Simulation summary

We ran r2SCAN on a neutral vacant In site (site 1 of 4) in In4Al2N5As [Cm] (simulation box of 36 atoms) and found that its mean outward shift of the defect site's first shell of neighbours is 0.379 Å and its largest shift of a host atom is 0.760 Å.
We ran PBEsol+DMFT on MoSCl3 [P-1] and found that its largest lasting moment of a d shell in the paramagnet is 1.004 μB and its largest instantaneous moment of a d shell is 1.815 μB.
When YRhPdZn [F-43m] is calculated with HSE06, the density of states within about 0.2 eV of the Fermi level is 0.452 states/eV per atom and the mean Fermi velocity is 4.817 10⁵ m/s.
When La2PdPtSi2 [Pc] is calculated with r2SCAN, the formation energy is -1.1 eV/atom.
We ran PBEsol on a CrMnRuSb(110) slab [F-43m] (t_film = 8.6 Å) (remark: doubtful) and found that its work function is 4.4 eV.
We ran rev-vdW-DF2 on a CaZn(110) slab [Pm-3m] (t_film = 15.3 Å) and found that its calculated band gap is 0.0 eV.
When S-site As in ordered HgS0.4Te0.6 [I-4m2] (1 out of 10) is calculated with N12 (remark: doubtful: it includes the strain energy of another functional's geometry), the substitution energy is 0.8 eV.
When a freestanding sheet of CoTeBr [C2/m] (1L nanosheet) is calculated with optPBE-vdW (remark: doubtful: it includes the strain energy of another functional's geometry), the formation energy is -0.3 eV/atom.
When the (100) surface of Mn2Co3Al [Cmmm] (7.9 Å film) is calculated with r2SCAN+rVV10, the work function is 4.6 eV.
We ran LDA on Zn-site Al in Rb2ZnAsH [P21/m] (1 out of 6) and found that its net spin moment of the cell is 1 μB and its largest spin moment on one atom is 0.356 μB.
We ran GAM on a neutral vacant S site (site 3 of 3) in Mo3ReS6Te2 [Pmm2] (simulation box of 24 atoms) and found that its density of states within about 0.4 eV of the Fermi level is 0.351 states/eV per atom.
We ran r2SCAN on a neutral La vacancy in La2Ni2Zn [Immm] (30-atom cell, from the pure elements) and found that its formation energy is 1.8 eV.
When S-site Cl (4-fold site) in Sc2MnS4 [C2/m] (1 out of 16) is calculated with PBEsol, the substitution energy is -0.4 eV.
We ran SevenNet-0 (machine-learned potential) on a MoRh4Pt4(100) slab [I4/mmm] (t_film = 8.2 Å) and found that its surface energy is 1.7 J/m2.
When a B19 NbPt(100) slab (t_film = 4.6 Å) is calculated with PBEsol, the work function is 4.8 eV.
When Si-site Ru in zinc-blende Si0.5Ge0.5 (1 out of 16) is calculated with PBEsol, the substitution energy is 1.5 eV.
We ran r2SCAN on Cr substituting for Si in A15 Mo3Si [Pm-3n] (1 in 8) and found that its substitution energy is 2.0 eV.
When neutral antisite Si on the Mo sublattice in MoSi2C3 [P63mc] (48-atom simulation cell, with respect to the elemental phases) is calculated with PBEsol, the formation energy is -0.4 eV.
When CoPt2Pd [P4/mmm] is calculated with PBEsol, the bulk modulus is 249 GPa.
We ran AM05 on Zr6AlGaP [P-6] and found that its calculated band gap is 0.0 eV.
We ran PBEsol on a neutral vacant Ge site in IrGe2 [Fm-3m] (24-atom cell, Ge-rich growth conditions) and found that its formation energy is 1.8 eV.
We ran HSE12 on Si-site As (site 2 of 2) in CaPd3Si2 [Imm2] (1 out of 12) and found that its density of states within about 0.4 eV of the Fermi level is 0.266 states/eV per atom.
When N-site O in V4CP2N [P-3m1] (1 out of 4) is calculated with HSE06, the density of states within about 0.4 eV of the Fermi level is 0.328 states/eV per atom.
When V2ZnN [P63/mmc] is calculated with HISS, the calculated band gap is 0.0 eV.
When NaFeO6I [P312] is calculated with PBEsol+U, the largest spin moment on one atom is 3.479 μB.
When neutral antisite As on the Si sublattice in Si3As4 [P-43m] (28-atom cell, As-rich growth conditions) is calculated with r2SCAN, the formation energy is 0.8 eV.
When a Cs2AsF5(100) slab [I4mm] (t_film = 13.2 Å) is calculated with PBEsol, the calculated band gap is 4.5 eV.
When a freestanding sheet of ScIBr [P21/m] (layer count 2) is calculated with r2SCAN+D3(BJ) (remark: doubtful: the cells may differ in a second way, such as a distortion that only some of them made, so their differences needn't come from the stated change), the density of states within about 0.2 eV of the Fermi level is 0.723 states/eV per atom.
We ran r2SCAN on Ba3NiRu2Ir3As6 [F222] and found that its volume is 21 Å³/atom.
We ran SevenNet-0 (machine-learned potential) on neutral interstitial N in Cr3NbTi2N6 [P3m1] (48-atom simulation cell, with respect to the elemental phases) and found that its formation energy is 2.4 eV.
When a HfTi2Al2(100) slab [P4/mbm] (t_film = 3.7 Å) is calculated with PBEsol, the density of states within about 0.2 eV of the Fermi level is 1.277 states/eV per atom.
We ran HSE06 on BaYP2O8 [P-3m1] and found that its density of states within about 0.4 eV of the Fermi level is 0.668 states/eV per atom.